First-principles data

| Formula | Theory | Remark | Reaction energy (each species adsorbed separately) [eV] |
|---|---|---|---|
| cyclo[CH<sub>2</sub>CH<sub>2</sub>CH<sub>2</sub>CH<sub>2</sub>CH]_ads → cyclo[CH<sub>2</sub>CH<sub>2</sub>CH<sub>2</sub>CHCH]_ads + H_ads at the platinum (111) surface | RPBE//rev-vdW-DF2 | not checked against measurements | -0.24 |